Simulation summary

## tetragonal (P42/nmc) HfO2 with Cd on 3.12% of the cation sites and compensating vacancies on 1.56% of the O sites, stress-free, one quasi-random Hf31CdO63 cell
HSE06 results
remark: not checked against measurements; the tetragonal cell is distorted, and is tetragonal only on average
smallest pseudocubic lattice constant: 5.071 Å
bpc (apc ≤ bpc ≤ cpc): 5.086 Å
max(apc, bpc, cpc): 5.204 Å

## the aqueous cleavage of the Si-O bond of SiF3-OSi(OH)3 (a cluster model of SiO2) by HF with H3PO4, 3 further explicit waters, etchant at 1 mol/L, its parts already together, associative path
ωB97M-V/C-PCM//B3LYP-D4 results
remark: this method missed its lab check
complexation free energy at 25 °C (reactant complex minus separated reactants): 42.0 kJ mol⁻¹
ΔG at 25 °C from the separated reactants to the first transition state (Si–F bond formation with hydrogen transfer): 49.7 kJ mol⁻¹
ΔG(INT1, adduct) at 25 °C relative to separated reactants: 19.8 kJ mol⁻¹
G_rel(TS2) at 25 °C (Si–O bond making, isolated reactants = 0): 44.0 kJ mol⁻¹
free energy of intermediate 2 (an adduct) with respect to the isolated reactants at 25 °C: 34.6 kJ mol⁻¹
free energy of adduct intermediate IM3 with respect to the isolated reactants at 25 °C: 31.9 kJ mol⁻¹